Computed values

ZrMoSn2S8 (C2/m) by r2SCAN+D3(BJ)-ATM+SOC => formation energy per atom -0.8 eV atom⁻¹
MgTaN2 (I41/amd) by r2SCAN => formation energy per atom -1.3 eV atom⁻¹
orthorhombic NbTa3Si2 (Fmm2) by PET-OMat-S (machine-learned potential) => formation energy per atom -0.6 eV atom⁻¹
TiNbWAl9 (Fmm2) by SG4 (remark: doubtful: it includes the strain energy of another functional's geometry) => formation energy per atom -0.3 eV atom⁻¹
rhombohedral Sc3Sb2 (R-3m) by r2SCAN-L => formation energy per atom -0.7 eV atom⁻¹
Sc4Ir2Cu (R-3m) by LDA => formation energy per atom -0.7 eV atom⁻¹
monoclinic Cd4S3Te (Cm) by r2SCAN => formation energy per atom -0.7 eV atom⁻¹
trigonal HfTi2S2Se4 (P3m1) by r2SCAN+rVV10 => formation energy per atom -1.5 eV atom⁻¹
rhombohedral MgCdZnTe3 (R3m) by SevenNet-l3i5+D3(BJ) (machine-learned potential) => formation energy per atom -0.5 eV atom⁻¹
monoclinic TlAlSSe (Pm) by LDA (remark: doubtful: it includes the strain energy of another functional's geometry) => formation energy per atom -0.5 eV atom⁻¹
trigonal InGaBi2 (P3m1) by AM05 => formation energy per atom 0.1 eV atom⁻¹
rock-salt SrO (Fm-3m) by r2SCAN => formation energy per atom -3.0 eV atom⁻¹ [measured: formation enthalpy = -592 kJ/mol (298 K)]